| Crystal | Symmetry | Theory | Result |
|---|---|---|---|
| triclinic C16H14N2O4Zn | P-1 | r²SCAN+rVV10 | electrons per atom (filled shells, C 2p) 2.7; band centre from the valence band top (filled shells, C 2p) -4.92 eV; electrons per atom (filled shells, O 2p) 4.8; band centre from the valence band top (filled shells, O 2p) -2.85 eV |
| RbLiSeO3·2H2O | P1 | r2SCAN | electrons per atom (filled shells, Rb 4p) 6.0; band centre from the valence band top (filled shells, Rb 4p) -9.25 eV; electrons per atom (filled shells, H 1s) 0.4; band centre from the valence band top (filled shells, H 1s) -6.94 eV; electrons per atom (filled shells, Se 4p) 2.2; band centre from the valence band top (filled shells, Se 4p) -4.40 eV |